| Crystal | Symmetry | System | Functional | Result |
|---|---|---|---|---|
| Zr3InC | Pm-3m | neutral B interstitial, 40-atom cell | OFR2 | mean density of states in a window of roughly ±0.4 eV centred on E<sub>F</sub> 0.519 states/eV per atom |
| AgCu3Al6 | P3m1 | Sn substituting for Al (site 4 of 6), 1 in 24 | optB88-vdW | mean density of states in a window of roughly ±0.4 eV centred on E<sub>F</sub> 0.291 states/eV per atom |
| K<sub>3</sub>WS<sub>4</sub> | I-43m | neutral K vacancy, 32-atom cell | r²SCAN-L | mean density of states in a window of roughly ±0.4 eV centred on E<sub>F</sub> 0.542 states/eV per atom |
| ZrV4W | F-43m | - | PBEsol | mean density of states in a window of roughly ±0.4 eV centred on E<sub>F</sub> 1.263 states/eV per atom |
| Sc3Cu4Si4 | C2/m | neutral Cu vacancy, 33-atom cell | PBEsol | mean density of states in a window of roughly ±0.4 eV centred on E<sub>F</sub> 0.319 states/eV per atom |
| La<sub>2</sub>AgAuSi<sub>2</sub> | C2/m | - | HSE06 | mean density of states in a window of roughly ±0.4 eV centred on E<sub>F</sub> 0.377 states/eV per atom |
| MnFeSi | P-62m | Al substituting for Fe, 11.1% Al | r2SCAN | mean density of states in a window of roughly ±0.4 eV centred on E<sub>F</sub> 0.416 states/eV per atom; spin polarisation of the electronic states near the Fermi level -47.26 %; net spin magnetization integrated over the cell 41.4 Bohr magnetons; max. atomic spin moment m<sub>s</sub> 3.240 Bohr magnetons |
| Ag<sub>3</sub>BiTe<sub>4</sub> | C2/m | - | LDA | mean density of states in a window of roughly ±0.4 eV centred on E<sub>F</sub> 0.424 states/eV per atom |
| Ni2Zr3Ge4 | C2/m | neutral Ge vacancy (3-fold site), 27-atom cell | PBEsol | mean density of states in a window of roughly ±0.4 eV centred on E<sub>F</sub> 0.541 states/eV per atom |
| In<sub>2</sub>Ga<sub>2</sub>STe<sub>5</sub> | Cm | neutral Te vacancy (next to 2 In), 30-atom cell | PBEsol | mean density of states in a window of roughly ±0.4 eV centred on E<sub>F</sub> 0.134 states/eV per atom |
| TiAl<sub>7</sub> | P2/m | substitutional Ta on the Ti site, 1 in 4 | SCAN+rVV10 | mean density of states in a window of roughly ±0.4 eV centred on E<sub>F</sub> 0.441 states/eV per atom |
| W2Mo4C5Si | P3m1 | neutral W-on-Mo antisite (site 4 of 4), 48-atom cell | r²SCAN+SOC | mean density of states in a window of roughly ±0.4 eV centred on E<sub>F</sub> 0.319 states/eV per atom |
| Sc4AgZn2In | R-3m | Hg substituting for Zn, 1 in 8 | M06-SX | mean density of states in a window of roughly ±0.4 eV centred on E<sub>F</sub> 0.447 states/eV per atom |
| PtCoRh3Ni3 | Pmm2 | - | PBEsol | mean density of states in a window of roughly ±0.4 eV centred on E<sub>F</sub> 1.580 states/eV per atom; spin polarisation of the electronic states near the Fermi level -11.15 %; max. atomic spin moment m<sub>s</sub> 1.722 Bohr magnetons; ΔE<sub>mix</sub> vs. Pmm2 PtCo<sub>4</sub>Ni<sub>3</sub> and Pmm2 PtRh<sub>4</sub>Ni<sub>3</sub> 9.660 meV/atom |
| Rh2CuSi | P4/mmm | Ga substituting for Si, 1 in 8 | r²SCAN+SOC | mean density of states in a window of roughly ±0.4 eV centred on E<sub>F</sub> 0.497 states/eV per atom |
| YRu<sub>2</sub>GeC | Cmcm | substitutional La on the Y site, 16.7% La | HSE06 | mean density of states in a window of roughly ±0.4 eV centred on E<sub>F</sub> 0.417 states/eV per atom |
| SnGe<sub>6</sub>Si | R3m | - | MS-B86bl | mean density of states in a window of roughly ±0.4 eV centred on E<sub>F</sub> 0.039 states/eV per atom |
| L12 TaRh3 | Pm-3m | - | BEEF-vdW | mean density of states in a window of roughly ±0.4 eV centred on E<sub>F</sub> 0.642 states/eV per atom |
| SrLaTi2O6 | Pmn21 | C substituting for O (site 3 of 4), 1 in 24 | HISS | mean density of states in a window of roughly ±0.4 eV centred on E<sub>F</sub> 0.167 states/eV per atom |
| Ti<sub>3</sub>PtC<sub>2</sub> | P6<sub>3</sub>/mmc | substitutional Si on the C site, 1 in 16 | BLYP | mean density of states in a window of roughly ±0.4 eV centred on E<sub>F</sub> 0.590 states/eV per atom |
| ZrGe<sub>2</sub> | P2<sub>1</sub>/m | - | LDA | mean density of states in a window of roughly ±0.4 eV centred on E<sub>F</sub> 0.297 states/eV per atom |
| Ba<sub>3</sub>FeN<sub>3</sub> | P6<sub>3</sub>/m | substitutional C on the N site, 1 in 12 | LDA | mean density of states in a window of roughly ±0.4 eV centred on E<sub>F</sub> 0.444 states/eV per atom; spin polarisation of the electronic states near the Fermi level 3.84 %; net spin magnetization integrated over the cell 1.006 Bohr magnetons; max. atomic spin moment m<sub>s</sub> 1.353 Bohr magnetons |
| Ta<sub>2</sub>NbRu | Fm-3m | neutral Ru vacancy, 32-atom cell | rev-vdW-DF2 | mean density of states in a window of roughly ±0.4 eV centred on E<sub>F</sub> 0.790 states/eV per atom |
| BaZn<sub>2</sub>Sb<sub>2</sub> | I4/mmm | - | HSE06 | mean density of states in a window of roughly ±0.4 eV centred on E<sub>F</sub> 0.090 states/eV per atom |